Computed values

| Crystal | Space group | Functional | Volume [Å³ per atom] |
|---|---|---|---|
| Be2BPN4 | Pmn21 | r²SCAN+rVV10 | 7.2 |
| Pd3Pb3Bi4 | P4/m | r²SCAN | 26.2 |
| Sr3HfTiGeO9 | P3m1 | r²SCAN | 12.2 |
| Na2Tl4Sr9O12 | C2/m | r²SCAN+rVV10 | 18.3 |